Computed values

[HSEsol] TiVO4 [#26]: maximum local spin moment = 1.045 μB
[PBE0@PBE] CsCNS [#62]: computed direct band gap = 6.280 eV
[DFT (PBEsol)] orthorhombic GeS (remark: doubtful: it includes the strain energy of another functional's geometry): formation energy per atom = -0.3 eV per atom [experimental value: formation enthalpy -69 kJ/mol (orthorhombic)]
[SevenNet-l3i5 (machine-learned potential)] Zn3Ga2O6 [#8]: volume = 12 Å3/atom
[PBE+D3(BJ)] Pt3SeS5 [#146], nanosheet, 1 ML (remark: doubtful): ionization energy = 6.4 eV
[DFT (PBEsol)] pyrite-type AuSb2, Sn_Sb, dopant: Sn, 12.5%: length of lattice vector a = 6.660 angstrom, mean dopant–neighbour distance over the 4 closest atoms = 2.789 angstrom, per-atom volume change ΔV/V0 = -0.503 %
[r2SCAN meta-GGA] (11-20) InScZnO4 surface [#160], 8.5 Å thick film (remark: doubtful: it includes the strain energy of another functional's geometry): γ_surf = 1.2 J/m^2
[PBE0@PBE] zinc-blende GaN [F-43m], (110) surface, 11.3 Å film: computed band-gap energy = 3.3 eV [experimental value: bulk GaN (cubic, F-43m): band gap 3.3 eV]
[DFT-LDA] LaNiBN [P4/nmm] (remark: doubtful: it includes the strain energy of another functional's geometry): formation energy per atom = -1.1 eV per atom
[DFT (PBE)] (100) NbMnGe4 surface [#12], 16.8 Å thick film: electronic density of states near the Fermi level (within about 0.2 eV) = 0.491 states/eV per atom, spin polarisation near the Fermi level = 2.84 %, maximum local spin moment = 2.225 μB
[r2SCAN meta-GGA] HfPtSe2Te2 [Pm], sheet, 2 layers (remark: doubtful): workfunction = 4.4 eV
[optB88-vdW] (100) HfGeO4 surface [#65], 6.6 Å thick film: EA = 6.8 eV